Simulation summary

At the DFT-PBEsol level, rhombohedral ordered In0.4Al0.6P (#160) (+1% biaxial strain in the (0001) plane) shows a reciprocal of the direction-averaged inverse hole effective mass of 0.294 m_0, an energy relative to the unstrained structure of 2.214 meV per atom and a direction-averaged in-plane stress σip (positive for tension) of 1.590 GPa.